First-principles data

Calculations on adsorbed AlH3(N(CH3)3) on Mo(110) bearing 14.3 preadsorbed Al per nm² (surface cell area 1.12 nm²) with r2SCAN+rVV10//rev-vdW-DF2 (remark: the same calculation in rev-vdW-DF2 missed its lab check on clean surfaces; an adsorbed state may be short-lived; it may split as it lands) yield a change in adsorption energy from the clean surface (positive if weaker) of 1.82 eV.